Formula & Space group & Case & Theory & Electron affinity [eV] & measured \\
\hline
NaGeNO & Pca21 & (100) surface, 5.6 Å film & DFT-PBEsol & 3.39 & - \\
argutite (GeO$_2$) & - & (001) surface, t$_{film}$ = 4.4 Å & HSE06@PBE & 6.35 & - \\
rhombohedral ordered Ga$_{0.4}$Al$_{0.6}$As$_{0.8}$Sb$_{0.2}$ (11$\bar{2}$0) & R3m, no. 160 & t$_{film}$ = 8.3 Å & DFT (LDA) & 4.35 & - \\
alpha-quartz SiO2 & P3221 & (0001) surface, 5.5 Å film & HSEsol & 4.43 & SiO2 (amorphous): electron affinity 0.9 eV (298 K) \\